{"compound": "PdS₂Cl₆", "space_group": "#2", "method": "r²SCAN+rVV10", "electron density of states mass [m_e]": 5.4, "effective density of conduction states at 300 K [per cm³]": 3.1e+20, "distance to the next conduction band [eV]": 0.59, "hole mass [m_e]": 3.3, "hole density of states mass [m_e]": 9.0, "effective density of valence states at 300 K [per cm³]": 6.8e+20}
{"compound": "MnHfBr₆ (manganese hafnium bromide)", "space_group": "#163", "method": "HSE06", "calculated band gap [eV]": 3.86}
{"compound": "Ba₇In₃O₂ (barium indium oxide)", "space_group": "#65", "method": "r²SCAN", "magnetisation [T]": 0.017, "spin polarisation at Fermi level [%]": -35}
{"compound": "Sr₃Au₂Zn₂P₄ (strontium gold zinc phosphide)", "space_group": "#164", "method": "r²SCAN", "colour CIELAB (L*)": 69, "colour CIELAB (a*)": -2, "colour CIELAB (b*)": -2, "colour CIELAB (C*)": 3}